- triclinic AsP₃O₄F₄ (P1): rVV10 mean distance from P to its 3 nearest neighbours 1.654 Å
- monoclinic ordered K₀.₂₅Na₀.₂₅Li₀.₅BeSb₀.₅P₀.₅ (Cm): GGA-PBEsol mean distance from P to its 3 nearest neighbours 2.191 Å, mean distance from Sb to its 3 nearest neighbours 2.428 Å